Calculated properties

SevenNet-l3i5 (machine-learned potential) run on tetragonal ordered Ga0.75Al0.25P in P-4m2, #115, neutral fluorine at an interstitial site (F_i), 32-atom supercell, referenced to the pure elements finished: E_f = -2.3 eV
PW91 run on CsCl-type FeTi, neutral iron-site vacancy (V_Fe), 32-site supercell, μ_Ti at the Ti-rich limit (remark: doubtful: it includes the strain energy of another functional's geometry) finished: E_f = 0.7 eV
AM05 run on trigonal ordered Sc0.5Ga0.5N in P3m1, #156, neutral nitrogen-site vacancy (V_N) (next to 3 Ga and 1 Sc), 36-atom supercell, referenced to the pure elements (remark: doubtful: it includes the strain energy of another functional's geometry) finished: E_f = 3.5 eV
DFT (PBEsol) run on A15 niobium-tin in Pm-3n, #223, neutral niobium-site vacancy (V_Nb), 32-site supercell, μ_Nb at the Nb-rich limit finished: E_f = 2.1 eV
r²SCAN+D3(BJ) run on orthorhombic ordered W0.25Mo0.75S2 in Pmm2, #25, neutral sulfur-site vacancy (V_S) (site 1 of 4), 24-atom supercell, referenced to the pure elements finished: E_f = 3.5 eV
DFT (PBE) run on YGa2N3 in P3m1, neutral Ga vacancy (site 1 of 2), 24-atom cell, from the pure elements finished: E_f = 6.4 eV
DFT (PBEsol) run on gamma-copper(I) iodide in F-43m, #216, neutral iodine self-interstitial (I_i), 32-site supercell, μ_I at the I-rich limit finished: E_f = 2.3 eV
PBE+D3(BJ) run on trigonal ordered GaTe0.25Se0.25S0.5 in P3m1, #156, neutral tellurium self-interstitial (Te_i), 32-atom supercell, referenced to the pure elements (remark: doubtful) finished: E_f = 1.9 eV
r²SCAN+D3(BJ)-ATM run on Ag6InSn in Pmm2, neutral Ag vacancy (site 4 of 4), 32-atom cell, from the pure elements finished: E_f = 0.7 eV
rev-vdW-DF2 run on rhombohedral aluminum telluride (Al2Te3) in R3, #146, neutral tellurium-site vacancy (V_Te) (site 3 of 4), 30-site supercell, μ_Al at the Al-rich limit finished: E_f = 2.4 eV
DFT (PBEsol) run on ZrTiHf2C2N2 in P4/mmm, neutral Hf vacancy, 32-atom cell, from the pure elements finished: E_f = 6.9 eV
PBE+D4 run on cubic CaAu5 in F-43m, #216, neutral oxygen at an interstitial site (O_i), 24-site supercell, μ_Ca at the Ca-rich limit (remark: doubtful: it includes the strain energy of another functional's geometry) finished: E_f = -0.3 eV
DFT (PBEsol) run on mullite-type Bi2Al4O9, neutral aluminum-site vacancy (V_Al) (6-fold site), 30-atom supercell, referenced to the pure elements (remark: doubtful: it includes the strain energy of another functional's geometry) finished: E_f = 11.8 eV
DFT (PBE) run on monoclinic YSc2AlN4 in P2/m, #10, neutral yttrium-on-scandium antisite defect (Y_Sc) (site 1 of 2), 32-atom supercell, referenced to the pure elements (remark: doubtful: it includes the strain energy of another functional's geometry) finished: E_f = 1.6 eV
r2SCAN meta-GGA run on monoclinic Hf5N5O2 in C2/m, #12, neutral oxygen-site vacancy (V_O), 36-atom supercell, referenced to the pure elements finished: E_f = 6.7 eV
PET-OMat-S (machine-learned potential) run on Ge3Si7 in P1, neutral Ge vacancy (site 2 of 3), 30-atom cell, Ge-rich finished: E_f = 3.0 eV
PET-OMAD-S (machine-learned potential) run on tetragonal TiCuAl2 in P4/mmm, #123, neutral aluminum-on-titanium antisite defect (Al_Ti), 32-atom supercell, referenced to the pure elements finished: E_f = 0.4 eV
DFT (PBEsol) run on monoclinic MgCd5S3Se3 in Pm, #6, neutral selenium-site vacancy (V_Se) (next to 4 Cd), 24-atom supercell, referenced to the pure elements finished: E_f = 2.6 eV
rev-vdW-DF2 run on WMoS2Te2 in P3m1, neutral Mo-on-Te antisite (next to 3 Mo), 24-atom cell, from the pure elements finished: E_f = 3.9 eV
DFT-LDA run on MnPS3 in C2/m, neutral S vacancy (site 1 of 2), 30-atom cell, from the pure elements (remark: doubtful: it includes the strain energy of another functional's geometry) finished: E_f = 1.4 eV
RPBE run on hexagonal Ti4ZnSiC2 in P-6m2, #187, neutral titanium-site vacancy (V_Ti) (site 1 of 2), 32-atom supercell, referenced to the pure elements (remark: doubtful: it includes the strain energy of another functional's geometry) finished: E_f = 5.1 eV
DFT-LDA run on demicheleite-(Cl) (bismuth sulfochloride), neutral sulfur-on-chlorine antisite defect (S_Cl), 24-atom supercell, referenced to the pure elements (remark: doubtful: it includes the strain energy of another functional's geometry) finished: E_f = 2.4 eV
DFT (PBE) run on orthorhombic ordered Sn0.125Ge0.875 in Amm2, #38, neutral germanium-site vacancy (V_Ge) (site 3 of 5), 32-site supercell, μ_Sn at the Sn-rich limit finished: E_f = 1.3 eV
r2SCAN meta-GGA run on HfZr3CN3 in R3m, neutral N interstitial, 32-atom cell, from the pure elements finished: E_f = 2.6 eV